First-principles data

Within HSE06 ΔSCF on r2SCAN geometries, low-density amorphous InGaZnO₄ (4.75 g/cm³) (quenched structure 5, no defects) (remark: such values missed their lab check; a learned potential made the glass) is found to have a Δ[EB(O 1s) − EB(In 3d)] (mean binding energies, relative to crystalline In₂O₃) of 0.13 eV, an offset of the mean oxygen 1s minus gallium 2p binding-energy difference from the crystalline beta-Ga₂O₃ value of -0.15 eV and a Δ[EB(O 1s) − EB(Zn 2p)] (mean binding energies, relative to crystalline ZnO) of -0.19 eV.